r²SCAN+U run on SrVF5 (P21/c), (001) surface, ending in F over F and F finished: outward displacement of the outermost F atoms relative to the slab centre = -0.14 Å
r²SCAN run on (101̄1) trigonal SrIr₂P₂ surface (P3₂21, #154), terminated by P over Ir, from the bulk band edges finished: E_vac − E_CBM = 3.83 eV
r²SCAN+rVV10 run on As₂S₀.₇₅Se₂.₂₅ (P2₁/c, #14), random-alloy phase finished: mean As–S NN distance = 2.29 Å, mean As–Se NN distance = 2.42 Å
r²SCAN+rVV10 with HSE06 band edges run on cubic Cd₃BeTe₄ (P4̄3m, #215), Li_Be, under the most favorable growth conditions for the defect finished: formation energy with the Fermi level at midgap = -0.22 eV
r²SCAN run on (100) orthorhombic YVB₄ surface (Pbam, #55), terminated by B (out of YVB₂) over B, YVB (out of YVB₂) and B finished: surface formation energy = 2.94 J/m2
r²SCAN+rVV10 run on tetragonal Ag₂BeCl₄ (I4̄2m, #121) finished: first-neighbor distance r(Be–Cl) = 2.03 Å, first-neighbor distance r(Ag–Cl) = 2.70 Å
r²SCAN with HSE06 band edges run on cubic Bi₃Ga₅O₁₂ (Ia3̄d, #230), vanadium atom occupying a Ga lattice site, crystallographic site 24d, x/a = 0.38, y/b = 0, z/c = 0.25 (remark: further charges may be stable) finished: full width at half maximum of the emission band at room temperature for hole capture at charge +1 = 0.70 eV
r²SCAN run on tetragonal Nb₃Si (I4̄, #82), Ga at infinite dilution (remark: it replaces Si; with a chemical potential of -1.97 eV for the replaced atom) finished: enthalpy of dissolution of the solute from its elemental form = -0.92 eV
r²SCAN with HSE06 band edges run on triclinic SrY₂Si₃O₁₀ (P1̄, #2), V_Si, Wyckoff 2i, at 0.17 0.23 0.04 in direct coordinates (remark: further charges may be stable) finished: unpaired-electron count n_unp at a net charge of +3 = 1, unpaired-electron count n_unp at a net charge of +2 = 0.00, unpaired-electron count n_unp at a net charge of +1 = 1, unpaired-electron count n_unp at a net charge of 0 = 0.00, unpaired-electron count n_unp at a net charge of -2 = 0.00, unpaired-electron count n_unp at a net charge of -4 = 0.00
r²SCAN run on (100) monoclinic Ba₃Er₂Cu₂PtO₁₀ surface (C2/m, #12), terminated by ErO₂ over O, from the bulk band edges (remark: 4f levels left out) finished: E_vac − E_CBM = 2.04 eV
HSE06 run on (010) orthorhombic Ba₂SnS₄ surface (Ama2, #40), terminated by a half layer of Ba over S, from the bulk band edges finished: E_vac − E_CBM = 1.42 eV
r²SCAN run on AlAs (F-43m), Ru migration by the interstitial mechanism, zinc-blende, charge +2 (remark: At the highest saddle the closed shell isn't the lowest electronic state; If the spin changes on the way, to 2 unpaired electrons, the barrier in r2SCAN in the smaller cell could be as low as 2.23 eV; If the spin changes on the way, to 4 unpaired electrons, the barrier in r2SCAN could be as low as 2.14 eV; If the spin changes on the way, to 4 unpaired electrons, the barrier in HSE06 could be as low as 2.14 eV) finished: migration barrier for 3D diffusion = 2.38 eV